InSr3O (Pmma), V_O⁰, calculated in a cell of 30 atoms | r2SCAN | density of states within about 0.4 eV of the Fermi energy: 0.581 states/eV per atom
Pd2HfTe6 (P-3m1), Br_Te (site 2 of 3), 1 out of 24 | optB88-vdW | density of states within about 0.4 eV of the Fermi energy: 0.445 states/eV per atom
Zr3HfC2S2 (P3m1) | r2SCAN | density of states within about 0.4 eV of the Fermi energy: 0.220 states/eV per atom
CaMg4Sn3 (P4/mmm), neutral Ca-on-Sn antisite (8-fold site), 32-atom cell | SCAN | density of states within about 0.4 eV of the Fermi energy: 0.340 states/eV per atom